bare NiAl(110), surface Ni atom (bonded to 6 Al and 4 Ni, and to 2 O of the adsorbate; 0.2 Å below the adsorbate-free surface's top heavy atom) beside reacted O3 (split into 3 × O (on Al and Ni)), coverage 1.08 per nm² by RPBE ΔSCF on r2SCAN+rVV10 geometries (remark: its lab check passed, but had no case like this; other products may be lower) → Ni 2p3/2 core-electron binding energy (CEBE) from EF on a scale anchored to one measured line 852.31 eV, ΔBE(Ni 2p3/2) vs. the substrate peak -0.57 eV
orthorhombic Pca2₁ HfO2, (011) film at -2% biaxial strain, single domain, axis 1 the long one and 3 along the polarization as counted from fluorite by r2SCAN+rVV10 (remark: not checked against measurements) → stiffness matrix element C44 99 GPa, stiffness matrix element C55 110 GPa, stiffness matrix element C66 154 GPa
a-InGaZnO4 (cooling rate 270 K/ps), O atom (bonded to 1 In and 2 Ga; 2.75 Å from the defect) at an O vacancy (charge 0; the missing O was bonded to 2 In and 1 Zn; nearest metals Zn at 1.7 Å, In at 1.8 Å, In at 2.3 Å, Ga at 3.2 Å and Ga at 3.2 Å) by HSE06 on r2SCAN geometries (remark: such values missed their lab check; a learned potential made the glass; the sign means little, as η is near 1) → oxygen-17 quadrupolar coupling C_Q 4.79 MHz
amorphous MoO3 with 4.1 × 10¹⁴ OH/cm² (model of Mo native oxide), reaction [C2H5O]* + MoCl5 → Cl* + [C2H5O]MoCl4 at a full inhibitor layer of ethanol (bound by EtOH + OH* → C2H5O* + H2O; 3.4 per nm²), 1.46 nm² cell by r2SCAN+rVV10 (remark: not checked against measurements; one patch of a glass that a learned potential made) → overall reaction energy, separated reactants to separated products -0.24 eV
the gas-phase dissociative ionization e⁻ + Ga(MeCp)Me → GaMe⁺ + MeCp + 2 e⁻ by ωB97M-V//ωB97X-D3(BJ) (remark: not checked against measurements) → thermochemical threshold Eth(0 K) 8.92 eV
Pt_2 on O-terminated TiN(111), O filling every site of the next N layer, lowest form found, unreacted with the surface by PBEsol (remark: the same calculation in r2SCAN+rVV10 missed its lab check; rests on an intact structure that is metastable against reacting with the surface; the program warned about an electronic state; an idealized termination) → Eb/n relative to isolated gas-phase atoms (positive = bound) 2.89 eV
Ge-substituted Pca2₁ ZrO2, 6.25% of cation sites, (111) film at -2% biaxial strain, one quasi-random Zr30Ge2O64 cell, uniform polarization reversal with oxygen crossing the cation planes, through Pbcm by LDA (remark: not checked against measurements) → ferroelectric switching energy barrier 108.6 meV per formula unit, relative energy of the reversed state (initial state = 0, dopants not redistributed) -12.5 meV per formula unit, Ps = ΔP/2 along the c axis 72.9 μC/cm²
reaction Al(N(CH3)2)2(CH3)* → Al(N(CH3)2)(CH3)* + N(CH3)2* on Al-terminated γ-TiAl(110) by rev-vdW-DF2 → length of the breaking Al-N bond in the transition state 2.98 Å, magnitude of the imaginary frequency at the transition state in the rigid-slab approximation 114 1/cm, Bader charge on the adsorbate in the transition state (net) -1.26 e, ZPE difference between transition state and initial state -0.05 eV
O vacancy in a stack of amorphous HfO2 sandwiched between TiN(001) electrodes, 5.5 Å from the electrode's outer plane at interface 2, in the amorphous HfO2, at a site bonded to 3 Hf, 8.6×10¹³ per cm² by r2SCAN (remark: one site in one model; includes another atom's leaving its site) → defect charge state q at the Fermi level of the electrode 2 e, Bader electron transfer from the defect to the electrode 0.87, shortest distance across the vacancy, Hf-Hf 3.61 Å
YAl2 (space group Fd-3m, No. 227), off-center Cl on Al's site by RPBE (remark: not checked against measurements) → ΔEf relative to the most stable Cl site (Al-rich limit set by E_f = 0 for a native defect) 1.94 eV, ΔEf relative to the most stable Cl site (Y-rich limit set by E_f = 0 for a native defect) 0.00 eV, ΔEf relative to the most stable Cl site (midpoint chemical potentials) 0.20 eV
anatase TiO2 (space group I41/amd), Fe on Ti's site, in its lowest form at each charge by DD-r2SCAN (remark: not checked against measurements) → defect relaxation volume for q = 0 -1.4 Å^3
the gas-phase dissociative electron attachment e⁻ + YF3 → YF2⁻ + F by r2SCAN-D4//ωB97X-D3(BJ) (remark: not checked against measurements) → thermochemical threshold Eth(0 K) 5.66 eV